Computed values

Crystal	Space group	System	Functional	Remark	Result
kappa-gallium oxide	-	-	r2SCAN+SOC	doubtful	orientationally averaged effective hole mass (harmonic average) 1.820 mₑ
Na6S2HCl	C2, No. 5	-	DFT (PBEsol)	doubtful	orientationally averaged effective hole mass (harmonic average) 2.703 mₑ
Cu3TeS3Cl	R3m, No. 160	-	r2SCAN meta-GGA	doubtful	orientationally averaged effective hole mass (harmonic average) 0.940 mₑ
CdZn3O4	Amm2, No. 38	fixed MgZn3O4 cell	r2SCAN meta-GGA	-	orientationally averaged effective hole mass (harmonic average) 0.424 mₑ
GaAl5P3As3	P3m1, No. 156	(0001) in-plane biaxial strain of +2%, no out-of-plane cell relaxation	DFT (PBEsol)	-	orientationally averaged effective hole mass (harmonic average) 0.260 mₑ; strain-induced change in total energy 9.995 meV atom⁻¹; mean biaxial stress (tension positive) 3.554 GPa
SnSiO4	P-6m2, No. 187	-	r2SCAN meta-GGA	doubtful	orientationally averaged effective hole mass (harmonic average) 5.094 mₑ
WSO6	P4mm, No. 99	-	DFT (PBEsol)	doubtful	orientationally averaged effective hole mass (harmonic average) 1.466 mₑ
Al4PAs3	R3m, No. 160	-	DFT-LDA	-	orientationally averaged effective hole mass (harmonic average) 0.271 mₑ
HfSiC2	P3m1, No. 156	-	DFT (PBE)	doubtful	orientationally averaged effective hole mass (harmonic average) 1.380 mₑ
Mg2SnSiO6	R3, No. 146	-	DFT (PBEsol)	-	orientationally averaged effective hole mass (harmonic average) 2.012 mₑ
WMo3S8	P-6m2, No. 187	-	r2SCAN meta-GGA	-	orientationally averaged effective hole mass (harmonic average) 0.686 mₑ
Sn4Se3Te	P4mm, No. 99	fixed Pb4Se3Te cell	r2SCAN meta-GGA	doubtful: the gap is so narrow that the bands may be inverted	orientationally averaged effective hole mass (harmonic average) 0.140 mₑ
RbAlSiO4	P63, No. 173	-	r2SCAN meta-GGA	doubtful	orientationally averaged effective hole mass (harmonic average) 1.908 mₑ
ZrHf3O8	P-4m2, No. 115	fixed ZrTi3O8 cell	optB88-vdW	doubtful	orientationally averaged effective hole mass (harmonic average) 0.972 mₑ
YSc2Ga3N6	C2, No. 5	fixed YSc2Al3N6 cell	DFT (PBEsol)	-	orientationally averaged effective hole mass (harmonic average) 0.457 mₑ
MgCdZn4O6	P3m1, No. 156	-	DFT-LDA	doubtful: the gap is so narrow that the bands may be inverted	orientationally averaged effective hole mass (harmonic average) 0.502 mₑ
RbCsCuBr4	I-4m2, No. 119	-	r2SCAN meta-GGA	doubtful	orientationally averaged effective hole mass (harmonic average) 1.475 mₑ
SnSi4C5	P3m1, No. 156	uniaxial strain ∥ [1-100]: -3%	DFT (PBE)	doubtful: the gap is so narrow that the bands may be inverted	orientationally averaged effective hole mass (harmonic average) 0.590 mₑ
Rh2O3	R-3c	+2% biaxial strain in the (0001) plane	DFT (PBEsol)	-	orientationally averaged effective hole mass (harmonic average) 1.891 mₑ; strain-induced change in total energy 8.126 meV atom⁻¹; mean biaxial stress (tension positive) 6.325 GPa
In3Ga2AlAs6	Cm	-	r2SCAN meta-GGA	doubtful: the gap is so narrow that the bands may be inverted	orientationally averaged effective hole mass (harmonic average) 0.068 mₑ
gahnite (zinc aluminate)	-	(001) in-plane biaxial strain of -1.2%	PBEsol+U	-	orientationally averaged effective hole mass (harmonic average) 1.292 mₑ
PZT 50/50 (Pb2ZrTiO6)	Pmm2, No. 25	[100]–[001] shear strain: +2.25%	DFT (PBE)	doubtful	orientationally averaged effective hole mass (harmonic average) 0.581 mₑ
Cd2PbSSe2	I-4m2, No. 119	fixed Cd2HgSSe2 cell	DFT (PBE)	doubtful	orientationally averaged effective hole mass (harmonic average) 0.898 mₑ
Al4P3As	R3m, No. 160	-	r2SCAN meta-GGA	-	orientationally averaged effective hole mass (harmonic average) 0.361 mₑ
ScNbO4	P-4m2	-	DFT (PBEsol)	doubtful	orientationally averaged effective hole mass (harmonic average) 1.246 mₑ
B1 silver chloride	-	(001) in-plane biaxial strain of +1%	DFT-LDA	-	orientationally averaged effective hole mass (harmonic average) 0.580 mₑ; strain-induced change in total energy 0.955 meV atom⁻¹; mean biaxial stress (tension positive) 0.813 GPa
ScInSiGeO7	P1	-	GLLB-SC	doubtful	orientationally averaged effective hole mass (harmonic average) 2.293 mₑ
PbSnOCl2	Pmmn	-	DFT (PBEsol)	-	orientationally averaged effective hole mass (harmonic average) 0.910 mₑ
GaAlB2N4	Pmm2, No. 25	-	rVV10	doubtful	orientationally averaged effective hole mass (harmonic average) 0.688 mₑ
cubic perovskite potassium niobate	-	uniaxial strain ∥ [111]: -0.8%	DFT (PBEsol)	doubtful	orientationally averaged effective hole mass (harmonic average) 1.476 mₑ
GaAl3PAs3	R3m, No. 160	(0001) in-plane biaxial strain of -1%	DFT (PBE)	-	orientationally averaged effective hole mass (harmonic average) 0.209 mₑ; strain-induced change in total energy 2.382 meV atom⁻¹; mean biaxial stress (tension positive) -1.649 GPa
GaBN2	Pmm2	on the lattice of AlBN2	r2SCAN meta-GGA	doubtful	orientationally averaged effective hole mass (harmonic average) 0.726 mₑ